## MgCd3S3Se (Cm)
optB88-vdW results
hole effective mass (harmonic mean over directions): 0.378 m_0

## cubic SrMgGa2 (Fm-3m, No. 225)
GGA-PBEsol results
formation energy per atom: -0.3 eV/atom